DFT results

According to PBEsol, K2CoSe2 (space group Ibam) (remark: not the ground state) has a density of states at the Fermi energy of 0.814 states/eV per atom, a spin polarisation in the vicinity of the Fermi level of -99.47 % and a largest on-site spin moment of 2.137 μB. According to PBE+U, Be4EuCo4 (space group P42/nmc) has a formation energy of 0.00 eV atom⁻¹. At the PET-OMat-S (machine-learned potential) level, GaAlP2 (space group Pmc21) (remark: without LO-TO splitting) shows an ω_max(Γ) of 424 cm-1. According to r2SCAN, TaNbV2O10 (space group Pm) has a static dielectric constant κ of 40.8. According to PBEsol, Si7Ge3Sn4 (space group R3m) (at 3 GPa) has an electronic DOS in a window of about ±0.4 eV centered on the Fermi energy of 0.139 states/eV per atom. According to PBE+U, BaFe4O6 (space group C2/m) has a formation energy of -1.71 eV atom⁻¹. At the PBEsol level, NaPt3C (space group P6/mmm) shows an electronic DOS in a window of about ±0.2 eV centered on the Fermi energy of 0.207 states/eV per atom. According to r2SCAN, BaVBi2 (space group I4/mmm) has an electronic DOS in a window of about ±0.2 eV centered on the Fermi energy of 0.699 states/eV per atom and a largest on-site spin moment of 2.414 μB. According to PET-OMat-S+D3(BJ) (machine-learned potential), Sc4InN5 (space group C2/m) has a volume per atom of 11.5 A^3/atom. According to PBE, spinel iron thiochromite (P = 8 GPa) has a lattice parameter a of 9.620 Å, a ρ of 4.299 g/cm3, an avg. NN distance rNN of 2.236 Å, a minimum first-shell coordination distance d_min of S of 2.193 Å, a maximum first-shell S–neighbour separation r_max of 2.343 Å and a ΔV/V0 of -8.134 %. Experiment gives FeCr2S4 (daubreeite, spinel type, Fd-3m) at ambient pressure a = 9.966 Å (298 K, X-ray diffraction). Experiment gives FeCr2S4 (daubreelite, spinel, Fd-3m) at ambient pressure a density of 3.81 g/cm³. At the revTPSS level, Mg4SnSiO8 (space group P3m1) shows a formation energy of -2.46 eV atom⁻¹. At the WC level, Ca4AlBi (space group P4mm) shows an electronic DOS in a window of about ±0.2 eV centered on the Fermi energy of 0.729 states/eV per atom. According to CHGNet 0.3.0 (machine-learned potential), Sr2VMnO6 (space group P4/mmm) has a wavenumber of the lowest-lying optical phonon at the Brillouin zone centre (negative if imaginary) of -83.64 cm-1. According to PBE, BaPbFeBiO6 (space group F-43m) (ferromagnetic) has a net magnetic moment μ of 0.30 μB/atom. According to PBE, cobalt monosilicide (space group Fm-3m) has an electronic DOS in a window of about ±0.2 eV centered on the Fermi energy of 0.760 states/eV per atom, an average Fermi velocity of 4.243 10⁵ m/s and a structural energy difference relative to the P213 form of 708.4 meV per atom. At the WC level, Hf3ZrO8 (space group P-1) (remark: doubtful: it includes the strain energy of another functional's geometry) shows an E − E(I-42m ordering) of -0.129 meV per atom. At the LDA level, YScAlInN4 (space group Cm) shows a computed Eg of 1.31 eV. According to PBE, B2 ZrRu (P = 3 GPa) has an electronic DOS in a window of about ±0.2 eV centered on the Fermi energy of 0.306 states/eV per atom, an average Fermi velocity of 6.120 10⁵ m/s, a Drude plasma energy ħω_p averaged over directions of 4.834 eV and a direction-averaged resistivity scaling figure of merit (ρ0λ) of 16.39 10⁻¹⁶ Ω m². According to Stillinger-Weber (force field), a two-dimensional structure of WMoS4 (-1.5% in-plane biaxial strain) has a strain energy Es of 5.954 meV per atom and an avg. in-plane σ2D (tension > 0) of -2.347 N/m. At the PBE level, CsTlTiH6 (space group P3m1) (remark: doubtful) shows an effective mass of electrons of 3.05 m₀. At the PBEsol level, V2CrTa3C6 (space group C2/m) ((100) plane strained biaxially by +2.4%) shows a maximum first-shell Cr–neighbour separation r_max of 2.158 Å and an out-of-plane strain normal to (100) of -1.326 %. According to PBE, LaNbSe4 (space group I41/a) (-3% equibiaxial strain in (001), other strain components zero) has a strain energy Es of 20.58 meV per atom and a half-trace of the in-plane stress tensor (compression negative) of -3.906 GPa. At the PBE level, Sc2PbTe4 (space group Pnma) shows a ρ of 6.148 g/cm3, an avg. NN distance rNN of 2.958 Å, a lattice parameter a of 13.46 Å, a unit-cell parameter b of 4.218 Å, a c of 15.37 Å and a mean distance between the tellurium site and the 3 closest atoms of 2.946 Å. According to BLYP, MgAg2SiS4 (space group I-4) has a wavenumber of the lowest-lying optical phonon at the Brillouin zone centre (negative if imaginary) of 34.14 cm-1. According to PET-OMat-S (machine-learned potential), nickel(II) selenide (space group F-43m) (cell parameters taken from CuSe) has a longitudinal wave velocity of the polycrystalline aggregate of 3.334 km/s, a polycrystalline shear wave velocity of 1.300 km/s and a Debye characteristic temperature from elastic data of 159.7 K. According to PBEsol, CoMo (space group P-6m2) has a net magnetic moment μ of 0.22 μB/atom. According to r2SCAN, B1 lead sulphide has a Poisson's ratio νH in the Hill approximation of 0.266, a longitudinal wave velocity of the polycrystalline aggregate of 3.742 km/s, a polycrystalline shear wave velocity of 2.112 km/s and a Debye characteristic temperature from elastic data of 234.8 K. In experiments on PbS (Fm-3m), the Poisson's ratio is 0.267 (isotropic-solid value), the longitudinal speed of sound is 3460 m/s (NaCl type), the transverse speed of sound is 1900 m/s (300 K, ultrasonic pulse-echo) and the Debye temperature is 227 K (200 K, calorimetric). At the LDA level, MgCdF4 (space group Cmmm) (+3% biaxial strain in the (010) plane) shows a volume per atom of 13.3 A^3/atom. According to PBE, AgRu (space group Pmmn) has an electronic DOS in a window of about ±0.4 eV centered on the Fermi energy of 0.987 states/eV per atom. At the RPBE level, MgTi2O4 (space group Fd-3m) shows an electronic DOS in a window of about ±0.4 eV centered on the Fermi energy of 0.595 states/eV per atom. At the PET-OMat-S (machine-learned potential) level, NaFeAs (space group P4/nmm) (-1% uniaxial strain along [001]) shows a strain energy Es of 0.178 meV per atom and a σ (uniaxial, tension positive) of -0.308 GPa. According to PBE, In2AlSb2As (space group P3m1) ((0001) plane strained biaxially by +2.4%) has a wavenumber of the lowest-lying optical phonon at the Brillouin zone centre (negative if imaginary) of 33.35 cm-1.